MgAl2SiO6 in #164 by LDA (VWN) => electron band mass 0.46 m_0
Pb2RuTiO6 in #87 by RPBE => magnetic moment 0.20 μB/atom
Ca2ZrNbO6 in #87 by GGA-PBE => atomic volume 13.0 Å³ per atom
ordered Ge0.5Si0.5O2 in #20 by r²SCAN => calculated smallest valence-to-conduction band gap at the same k-point 4.817 eV
WMo3N4 in P63mc, at 2.5 GPa by r2SCAN+SOC => calculated Eg 0.00 eV
In2GaAlS6 in P-6m2 by GGA-PBE => ΔEf -0.62 eV/atom
Ba2FeNbO6 in #123, -1% (110) biaxial strain by GGA-PBEsol (remark: not the ground state) => mean density of states in a window of roughly ±0.2 eV centred on EF 0.264 states/eV per atom, spin polarization around the Fermi energy -40.10 %, largest atomic spin magnetic moment 3.247 μ_B, total energy per atom referenced to zero strain 2.367 meV/atom, half-trace of the in-plane stress tensor (compression negative) -2.706 GPa
ordered GaP0.5As0.5 in #115 by GGA-PBE => crystallographic density Dx 4.582 g/cc, nearest-neighbor distance averaged over all atoms 2.427 Å, cell length a 3.979 Å, unit-cell edge length c 11.23 Å, ⟨dNN⟩ (Ga site, 4-fold coordination) 2.435 Å